CaGeHNi (P4/nmm) (r2SCAN-optimized geometry) was studied in r²SCAN with spin–orbit coupling, where its (ρ₀λ)_a, constant mean free path equals 10.7 ×10⁻¹⁶ Ω m², its ρλ along the c axis at constant λ equals 164 ×10⁻¹⁶ Ω m² and its ρ·λ (constant-MFP model, with ρ taken as 3/Tr σ) equals 15.6 ×10⁻¹⁶ Ω m². NbRh (Pmma) (r²SCAN geometry, b < c < a setting) was studied in PBEsol, where its (ρ₀λ)_a, constant mean free path equals 11.3 ×10⁻¹⁶ Ω m², its ρλ along the b axis at constant λ equals 6.55 ×10⁻¹⁶ Ω m², its ρλ along the c axis at constant λ equals 7.46 ×10⁻¹⁶ Ω m² and its ρ·λ (constant-MFP model, with ρ taken as 3/Tr σ) equals 8.00 ×10⁻¹⁶ Ω m². NiAs-type ScTe (P63/mmc) (r2SCAN structure) was studied in HSE06 (remark: without dispersion, so weakly bound layers or chains may lie too far apart), where its (ρ₀λ)_a, constant mean free path equals 30.8 ×10⁻¹⁶ Ω m², its ρλ along the c axis at constant λ equals 12.5 ×10⁻¹⁶ Ω m² and its ρ·λ (constant-MFP model, with ρ taken as 3/Tr σ) equals 20.7 ×10⁻¹⁶ Ω m². BCaNi4 (P6/mmm) (r2SCAN-optimized geometry) was studied in r2SCAN, where its (ρ₀λ)_a, constant mean free path equals 17.2 ×10⁻¹⁶ Ω m², its ρλ along the c axis at constant λ equals 17.0 ×10⁻¹⁶ Ω m² and its ρ·λ (constant-MFP model, with ρ taken as 3/Tr σ) equals 17.1 ×10⁻¹⁶ Ω m². WRh3 (P63/mmc) was studied in HSE06 (remark: not checked against measurements; this method has a lower state, which isn't used), where its (ρ₀λ)_a, constant mean free path equals 12.9 ×10⁻¹⁶ Ω m², its ρλ along the c axis at constant λ equals 8.45 ×10⁻¹⁶ Ω m² and its directionally averaged resistivity–mean free path product, constant-λ approximation equals 11.0 ×10⁻¹⁶ Ω m². Within LAK, C36 Laves phase Cr2Ti (r2SCAN-optimized geometry) is found to have a (ρ₀λ)_a, constant mean free path of 15.9 ×10⁻¹⁶ Ω m², a ρλ along the c axis at constant λ of 17.1 ×10⁻¹⁶ Ω m² and a ρ·λ (constant-MFP model, with ρ taken as 3/Tr σ) of 16.3 ×10⁻¹⁶ Ω m². Ru2Si (Pnma) (r2SCAN structure, axes b < a < c) was studied in HSE06, where its (ρ₀λ)_a, constant mean free path equals 18.9 ×10⁻¹⁶ Ω m², its ρλ along the b axis at constant λ equals 8.70 ×10⁻¹⁶ Ω m², its ρλ along the c axis at constant λ equals 14.9 ×10⁻¹⁶ Ω m² and its ρ·λ (constant-MFP model, with ρ taken as 3/Tr σ) equals 12.8 ×10⁻¹⁶ Ω m². AgGeSc (P-62m) (r2SCAN-optimized geometry) was studied in PBEsol, where its (ρ₀λ)_a, constant mean free path equals 107 ×10⁻¹⁶ Ω m², its ρλ along the c axis at constant λ equals 43.8 ×10⁻¹⁶ Ω m² and its ρ·λ (constant-MFP model, with ρ taken as 3/Tr σ) equals 72.2 ×10⁻¹⁶ Ω m². Within PBEsol, Al8Cu4Lu (I4/mmm) (r2SCAN-optimized geometry) is found to have a (ρ₀λ)_a, constant mean free path of 17.4 ×10⁻¹⁶ Ω m², a ρλ along the c axis at constant λ of 16.1 ×10⁻¹⁶ Ω m² and a ρ·λ (constant-MFP model, with ρ taken as 3/Tr σ) of 17.0 ×10⁻¹⁶ Ω m². Within PBEsol, Li5Na2Sn4 (R-3m) (r2SCAN-optimized geometry) is found to have a (ρ₀λ)_a, constant mean free path of 25.4 ×10⁻¹⁶ Ω m², a ρλ along the c axis at constant λ of 340 ×10⁻¹⁶ Ω m² and a ρ·λ (constant-MFP model, with ρ taken as 3/Tr σ) of 36.7 ×10⁻¹⁶ Ω m². Within r²SCAN with spin–orbit coupling, CuNiSb2 (P-3m1) (remark: not checked against measurements) is found to have a (ρ₀λ)_a, constant mean free path of 10.5 ×10⁻¹⁶ Ω m², a ρλ along the c axis at constant λ of 16.0 ×10⁻¹⁶ Ω m² and a directionally averaged resistivity–mean free path product, constant-λ approximation of 11.9 ×10⁻¹⁶ Ω m². Within LAK, rhombohedral nickel subsulfide (r2SCAN-optimized geometry) is found to have a (ρ₀λ)_a, constant mean free path of 17.3 ×10⁻¹⁶ Ω m², a ρλ along the c axis at constant λ of 17.5 ×10⁻¹⁶ Ω m² and a ρ·λ (constant-MFP model, with ρ taken as 3/Tr σ) of 17.3 ×10⁻¹⁶ Ω m². Within HSE06, ILa2Ni2 (P-6m2) (r2SCAN-optimized geometry) (remark: without dispersion, so weakly bound layers or chains may lie too far apart) is found to have a (ρ₀λ)_a, constant mean free path of 18.1 ×10⁻¹⁶ Ω m², a ρλ along the c axis at constant λ of 96.3 ×10⁻¹⁶ Ω m² and a ρ·λ (constant-MFP model, with ρ taken as 3/Tr σ) of 24.8 ×10⁻¹⁶ Ω m². AlCTi2 MAX phase (P6_3/mmc) was studied in r²SCAN with spin–orbit coupling (remark: not checked against measurements), where its (ρ₀λ)_a, constant mean free path equals 12.4 ×10⁻¹⁶ Ω m², its ρλ along the c axis at constant λ equals 51.6 ×10⁻¹⁶ Ω m² and its directionally averaged resistivity–mean free path product, constant-λ approximation equals 16.6 ×10⁻¹⁶ Ω m². Within PBEsol, hexagonal Laves phase Os2Zr (r2SCAN-optimized geometry) is found to have a (ρ₀λ)_a, constant mean free path of 20.1 ×10⁻¹⁶ Ω m², a ρλ along the c axis at constant λ of 11.4 ×10⁻¹⁶ Ω m² and a ρ·λ (constant-MFP model, with ρ taken as 3/Tr σ) of 16.0 ×10⁻¹⁶ Ω m². Within HSE06, Rh2Si2Y (I4/mmm) (remark: not checked against measurements) is found to have a (ρ₀λ)_a, constant mean free path of 20.5 ×10⁻¹⁶ Ω m², a ρλ along the c axis at constant λ of 11.7 ×10⁻¹⁶ Ω m² and a directionally averaged resistivity–mean free path product, constant-λ approximation of 16.4 ×10⁻¹⁶ Ω m². Within r²SCAN with spin–orbit coupling, Hf2InPd2 (P4/mbm) (r2SCAN-optimized geometry) is found to have a (ρ₀λ)_a, constant mean free path of 35.1 ×10⁻¹⁶ Ω m², a ρλ along the c axis at constant λ of 8.18 ×10⁻¹⁶ Ω m² and a ρ·λ (constant-MFP model, with ρ taken as 3/Tr σ) of 16.7 ×10⁻¹⁶ Ω m². B4NiSc (Pbam) (r2SCAN-relaxed structure, c < a < b) was studied in HSE06, where its (ρ₀λ)_a, constant mean free path equals 20.0 ×10⁻¹⁶ Ω m², its ρλ along the b axis at constant λ equals 33.8 ×10⁻¹⁶ Ω m², its ρλ along the c axis at constant λ equals 11.9 ×10⁻¹⁶ Ω m² and its ρ·λ (constant-MFP model, with ρ taken as 3/Tr σ) equals 18.3 ×10⁻¹⁶ Ω m². Mg2Ni3Si Laves phase was studied in PBEsol (remark: not checked against measurements), where its (ρ₀λ)_a, constant mean free path equals 29.1 ×10⁻¹⁶ Ω m², its ρλ along the c axis at constant λ equals 9.08 ×10⁻¹⁶ Ω m² and its directionally averaged resistivity–mean free path product, constant-λ approximation equals 16.8 ×10⁻¹⁶ Ω m². Sc3Ni4Si4 (Immm) (r2SCAN structure, axes a < b < c) was studied in PBEsol, where its (ρ₀λ)_a, constant mean free path equals 15.4 ×10⁻¹⁶ Ω m², its ρλ along the b axis at constant λ equals 31.0 ×10⁻¹⁶ Ω m², its ρλ along the c axis at constant λ equals 20.3 ×10⁻¹⁶ Ω m² and its ρ·λ (constant-MFP model, with ρ taken as 3/Tr σ) equals 20.5 ×10⁻¹⁶ Ω m². CaCu5-type SrCu5 (P6/mmm) was studied in RPBE (remark: not checked against measurements), where its (ρ₀λ)_a, constant mean free path equals 15.3 ×10⁻¹⁶ Ω m², its ρλ along the c axis at constant λ equals 7.50 ×10⁻¹⁶ Ω m² and its directionally averaged resistivity–mean free path product, constant-λ approximation equals 11.4 ×10⁻¹⁶ Ω m². B19 IrW (Pmma) was studied in r2SCAN (remark: not checked against measurements), where its (ρ₀λ)_a, constant mean free path equals 6.90 ×10⁻¹⁶ Ω m², its ρλ along the b axis at constant λ equals 6.90 ×10⁻¹⁶ Ω m², its ρλ along the c axis at constant λ equals 9.29 ×10⁻¹⁶ Ω m² and its directionally averaged resistivity–mean free path product, constant-λ approximation equals 7.55 ×10⁻¹⁶ Ω m². LaIr2Si2 (I4/mmm) (r2SCAN structure) was studied in r²SCAN with spin–orbit coupling, where its (ρ₀λ)_a, constant mean free path equals 27.5 ×10⁻¹⁶ Ω m², its ρλ along the c axis at constant λ equals 11.9 ×10⁻¹⁶ Ω m² and its ρ·λ (constant-MFP model, with ρ taken as 3/Tr σ) equals 19.2 ×10⁻¹⁶ Ω m². Within LAK, AlLa3 (Pm-3m) (r2SCAN-optimized geometry) (remark: the lattice has imaginary phonons at 295 K in one or more functionals) is found to have a ρ₀λ product (constant mean free path approximation) of 12.0 ×10⁻¹⁶ Ω m². tetragonal YC2 (I4/mmm) (r2SCAN structure) was studied in LAK, where its (ρ₀λ)_a, constant mean free path equals 12.7 ×10⁻¹⁶ Ω m², its ρλ along the c axis at constant λ equals 8.10 ×10⁻¹⁶ Ω m² and its ρ·λ (constant-MFP model, with ρ taken as 3/Tr σ) equals 10.7 ×10⁻¹⁶ Ω m². aluminum diboride (P6/mmm) (r2SCAN-optimized geometry) was studied in HSE06, where its (ρ₀λ)_a, constant mean free path equals 11.0 ×10⁻¹⁶ Ω m², its ρλ along the c axis at constant λ equals 6.93 ×10⁻¹⁶ Ω m² and its ρ·λ (constant-MFP model, with ρ taken as 3/Tr σ) equals 9.19 ×10⁻¹⁶ Ω m². Within r²SCAN with spin–orbit coupling, lanthanum nickel borocarbide (I4/mmm) (r2SCAN-optimized geometry) is found to have a (ρ₀λ)_a, constant mean free path of 10.4 ×10⁻¹⁶ Ω m², a ρλ along the c axis at constant λ of 20.4 ×10⁻¹⁶ Ω m² and a ρ·λ (constant-MFP model, with ρ taken as 3/Tr σ) of 12.4 ×10⁻¹⁶ Ω m². Within PBEsol, orthorhombic platinum dibismuthide (crystal structure from r²SCAN, cell edges a, b, c in order of increasing length) (remark: without dispersion, so weakly bound layers or chains may lie too far apart) is found to have a (ρ₀λ)_a, constant mean free path of 38.7 ×10⁻¹⁶ Ω m², a ρλ along the b axis at constant λ of 36.6 ×10⁻¹⁶ Ω m², a ρλ along the c axis at constant λ of 34.4 ×10⁻¹⁶ Ω m² and a ρ·λ (constant-MFP model, with ρ taken as 3/Tr σ) of 36.5 ×10⁻¹⁶ Ω m². Within LAK, GeTeZr (P4/nmm) (r2SCAN-optimized geometry) is found to have a (ρ₀λ)_a, constant mean free path of 22.3 ×10⁻¹⁶ Ω m², a ρλ along the c axis at constant λ of 169 ×10⁻¹⁶ Ω m² and a ρ·λ (constant-MFP model, with ρ taken as 3/Tr σ) of 31.4 ×10⁻¹⁶ Ω m². Within LAK, BiLa2N (P4/nmm) (r2SCAN-optimized geometry) (remark: without dispersion, so weakly bound layers or chains may lie too far apart; its Fermi surface is small, so slight doping could change this greatly; it has a gap, or nearly one, in some functional, so may be no metal) is found to have a (ρ₀λ)_a, constant mean free path of 514 ×10⁻¹⁶ Ω m², a ρλ along the c axis at constant λ of 562 ×10⁻¹⁶ Ω m² and a ρ·λ (constant-MFP model, with ρ taken as 3/Tr σ) of 529 ×10⁻¹⁶ Ω m². Au3Ca5 (I4/mcm) (r2SCAN-optimized geometry) was studied in PBEsol, where its (ρ₀λ)_a, constant mean free path equals 22.6 ×10⁻¹⁶ Ω m², its ρλ along the c axis at constant λ equals 27.1 ×10⁻¹⁶ Ω m² and its ρ·λ (constant-MFP model, with ρ taken as 3/Tr σ) equals 24.0 ×10⁻¹⁶ Ω m². Within LAK, Ni2Si2Y (I4/mmm) (remark: not checked against measurements) is found to have a (ρ₀λ)_a, constant mean free path of 11.7 ×10⁻¹⁶ Ω m², a ρλ along the c axis at constant λ of 8.60 ×10⁻¹⁶ Ω m² and a directionally averaged resistivity–mean free path product, constant-λ approximation of 10.4 ×10⁻¹⁶ Ω m².